1. trigonal BaTe2Tl2 [P-3m1]: r2SCAN+rVV10 formation energy from the elements -1.0 eV/atom
2. hexagonal BePZr [P6_3/mmc]: r²SCAN formation energy from the elements -0.9 eV/atom
3. trigonal F6Ge3Ni [P3m1]: r2SCAN+U formation energy from the elements -1.8 eV/atom
4. α-BeCl2: r²SCAN formation energy from the elements -1.6 eV/atom; vs lab value: formation enthalpy = -490.8 kJ/mol (orthorhombic, 298 K)